Simulation summary

Formula; Case; Functional; Remark; Electronic reaction energy [eV]; Reaction free energy with each gas at 1 bar (200 °C) [eV]; Reaction free energy with each gas at 1 bar (300 °C) [eV]; Reaction free energy with each gas at 1 bar (400 °C) [eV]
the reaction MoI4(g) → Mo(s) + 2 I2(g); -; r²SCAN+rVV10//rev-vdW-DF2; this method missed its lab check, putting depositions too far uphill; 1.55; 1.05; 0.96; 0.86
reaction Ru(dmbd)(CO)3(g) + 6 HCOOH(g) → Ru(s) + 15 CO(g) + 11 H2(g); dmbd: 2,3-dimethylbutadiene; optB88-vdW//rev-vdW-DF2; this method missed its lab check, putting depositions too far uphill; 17.17; 1.70; -0.90; -3.52